Calculated properties

At the HSE level, Cs2GeP2 in Ibam, No. 72 (-3.6% biaxial strain in (100), no Poisson relaxation) shows an avg. NN distance rNN of 2.783 Å, a smallest first-neighbour distance of germanium of 2.336 Å and a maximum distance from Ge to its first-shell neighbors of 2.336 Å. According to r²SCAN, MgNiPtZn in F-43m, No. 216 (in the unit cell of MgIrPtZn) has an avg. NN distance rNN of 2.647 Å and an average distance from the Ni site to its 8 nearest neighbors of 2.647 Å.